Simulation summary

At the r2SCAN+rVV10 level, a vacuum-separated HfO2 (110) slab containing 4 cation planes and constructed from the tetragonal structure (space group P42/nmc) (indexed on a 3.6 × 3.6 × 5.2 Å cell, with 2 H2O taken up on each face per 26 Å² cell) (remark: not checked against measurements) shows a cation layer 1–2 spacing change vs. bulk (layer 1 at surface, avg. of both sides) of 0.0 % and a cation layer 2–3 spacing change vs. bulk (layer 1 at surface, avg. of both sides) of -0.4 %.